Calculations on Mg₂Rh₄In₂B (I4/mmm) with r²SCAN yield an average volume per atom of 15.1 Å^3/atom.